Computed values

GeBi3SbTe7 [P3m1] / DFT (LDA) (remark: doubtful: the gap is so narrow that the bands may be inverted) / electron band mass: 0.11 mₑ
SrNb2O6 (strontium metaniobate) [P4/mmm] / DFT-r2SCAN (remark: doubtful) / electron band mass: 0.43 mₑ
Sn2GeSiO8 [Cmm2], -2.4% biaxial strain in the (010) plane / DFT-PBEsol / electron band mass: 0.26 mₑ
wurtzite-derived magnesium germanium nitride, (001) biaxial strain, ε∥ = +3%, ε⊥ = 0 / DFT-PBEsol / electron band mass: 0.22 mₑ
ordered Sr0.5Ca0.5HfO3 [Cmmm] / DFT-r2SCAN / electron band mass: 0.53 mₑ
InAlN2 [Pna21], +2% uniaxial strain along [010] / DFT-PBE / electron band mass: 0.18 mₑ
ordered Mg0.5Zn0.5SiAs2 [I-4], uniaxial strain ε = -1.2% along [110] / DFT-r2SCAN (remark: doubtful) / electron band mass: 0.31 mₑ
Y2AsPO8 [I-42d] / LDA+U / electron band mass: 0.92 mₑ
Ge2Ga2O5 [P-3m1] / rVV10 / electron band mass: 0.20 mₑ
CdMnGeO4 [Imma] / DFT-PBEsol (remark: doubtful: the gap is so narrow that the bands may be inverted) / electron band mass: 0.21 mₑ
Pb8S3Se5 [Pm] / mBJ (remark: doubtful) / electron band mass: 0.21 mₑ
Ti2SnSiO8 [Pmmm] / GLLB-SC / electron band mass: 1.00 mₑ